{"formula": "La2ScPd9", "sg": "P4/mmm", "xc": "r²SCAN", "plasma frequency [eV]": 3.65, "Fermi velocity vF (rms) [×10⁵ m/s]": 5.96, "ρλ [×10⁻¹⁶ Ω m²]": 23.1, "minimum plasma energy ħω_p [eV]": 2.91, "maximum plasma frequency [eV]": 3.96, "resistivity–mean free path product along the best axis [×10⁻¹⁶ Ω m²]": 19.5}
{"formula": "cubic perovskite BaRuO3", "xc": "r²SCAN", "L*": 44, "a* (CIELAB colour)": 0.00, "CIELAB b*": -20, "metric chroma C*ab": 20}